{"compound": "(Ga, La)-codoped w-AlN with Ga on 8.33% and La on 8.33% of cation sites", "system": "stress-free, one quasi-random Al40Ga4La4N48 cell, uniform polarization reversal through the layered hexagonal structure", "method": "r²SCAN", "remark": "the same calculation in r2SCAN+rVV10 missed its lab check; real films switch at far lower fields", "intrinsic coercive field for forward switching, from the steepest slope of the energy path [MV/cm]": 34.8, "intrinsic E_c from the steepest slope of the path (backward) [MV/cm]": 34.2}